Simulation summary

Ag2Mg5Ca [Immm], (100) facet, thickness t = 9.0 Å / HSE06 / density of states N(E) averaged over approximately EF ± 0.2 eV 0.532 states/eV per atom
Sn [P63/mmc], (0001) facet, 15.1-Å-thick slab passivated with hydrogen / PBEsol+D3 / density of states N(E) averaged over approximately EF ± 0.2 eV 0.028 states/eV per atom
Sn5Ag [Cmmm], (010) facet, thickness t = 7.3 Å / r2SCAN (remark: doubtful) / density of states N(E) averaged over approximately EF ± 0.2 eV 0.610 states/eV per atom
Pt2YMg [P4/mmm], (110) facet, thickness t = 9.8 Å / TM / density of states N(E) averaged over approximately EF ± 0.2 eV 0.356 states/eV per atom
Fe2IrRh6 [C2/m], (001) surface, 6.4 Å film / r2SCAN+rVV10 / density of states N(E) averaged over approximately EF ± 0.2 eV 1.271 states/eV per atom / spin polarization around the Fermi energy 4.18 % / largest local magnetic moment (spin contribution) 3.428 Bohr magnetons
Mg2Ga [P63/mmc], (10-10) surface, 10.8 Å film / r2SCAN (remark: doubtful) / density of states N(E) averaged over approximately EF ± 0.2 eV 0.304 states/eV per atom
Cd2OTe [I-42d] / LDA / density of states N(E) averaged over approximately EF ± 0.2 eV 0.141 states/eV per atom
IrSr3N3 [P63/m], (0001) facet, thickness t = 5.2 Å / HSE06 / density of states N(E) averaged over approximately EF ± 0.2 eV 0.878 states/eV per atom
AlCuNi2 [I4/mmm], (100) facet, thickness t = 7.4 Å / r2SCAN / density of states N(E) averaged over approximately EF ± 0.2 eV 0.511 states/eV per atom
W3Fe [Fm-3m] / PBEsol / density of states N(E) averaged over approximately EF ± 0.2 eV 0.604 states/eV per atom / average vF 3.138 10⁵ m/s / spin polarization around the Fermi energy 21.46 % / largest local magnetic moment (spin contribution) 1.977 Bohr magnetons / G_Hill 118.0 GPa / Hill-averaged Young's modulus 311.8 GPa
IrRhCoCu [P3m1], (11-20) surface, 6.6 Å film / optB88-vdW / density of states N(E) averaged over approximately EF ± 0.2 eV 1.275 states/eV per atom / spin polarization around the Fermi energy -18.48 % / largest local magnetic moment (spin contribution) 1.830 Bohr magnetons
Mo2VC2 [R-3m], (11-20) facet, thickness t = 5.9 Å / r2SCAN / density of states N(E) averaged over approximately EF ± 0.2 eV 0.715 states/eV per atom
Zn2Ti3O [P4132], (001) facet, thickness t = 6.7 Å / HISS / density of states N(E) averaged over approximately EF ± 0.2 eV 0.419 states/eV per atom
BiSnIn [F-43m], (110) facet, thickness t = 5.2 Å / LDA / density of states N(E) averaged over approximately EF ± 0.2 eV 0.367 states/eV per atom
MoW2Ta [Fm-3m], (110) facet, thickness t = 4.5 Å / AM05 / density of states N(E) averaged over approximately EF ± 0.2 eV 0.926 states/eV per atom
Ni3Ge2 [R-3m], (0001) facet, thickness t = 12.2 Å / vdW-DF-cx / density of states N(E) averaged over approximately EF ± 0.2 eV 0.611 states/eV per atom
Ni2NdSb2 [P4/nmm] / HSEsol / density of states N(E) averaged over approximately EF ± 0.2 eV 1.054 states/eV per atom / spin polarization around the Fermi energy 59.98 % / largest local magnetic moment (spin contribution) 3.431 Bohr magnetons
Ti2HfN [Cmmm], (100) facet, thickness t = 11.4 Å / HSE06 / density of states N(E) averaged over approximately EF ± 0.2 eV 0.378 states/eV per atom
AlCuNi [Cmcm], (001) facet, thickness t = 5.7 Å / HSE12s (remark: doubtful) / density of states N(E) averaged over approximately EF ± 0.2 eV 0.293 states/eV per atom
AlMo2 [P-3m1], (10-11) facet, thickness t = 8.8 Å / HSE06 / density of states N(E) averaged over approximately EF ± 0.2 eV 0.490 states/eV per atom
RhVAs, (100) slab, t ≈ 12 Å, outermost As atoms replaced with Sb / PBEsol (remark: doubtful) / density of states N(E) averaged over approximately EF ± 0.2 eV 0.724 states/eV per atom / spin polarization around the Fermi energy 13.04 % / largest local magnetic moment (spin contribution) 0.935 Bohr magnetons
Al4Mo2Sc [I4/mmm] / LDA / density of states N(E) averaged over approximately EF ± 0.2 eV 0.516 states/eV per atom
MoNbTaP3 [Cm], (010) facet, thickness t = 4.9 Å / PBEsol / density of states N(E) averaged over approximately EF ± 0.2 eV 0.484 states/eV per atom
Ni3Ir [P4/mmm], (110) facet, thickness t = 5.5 Å / HISS (remark: doubtful: the cells may be in different spin or electronic states, so their differences needn't come from the stated change) / density of states N(E) averaged over approximately EF ± 0.2 eV 0.196 states/eV per atom / spin polarization around the Fermi energy 6.66 % / largest local magnetic moment (spin contribution) 1.299 Bohr magnetons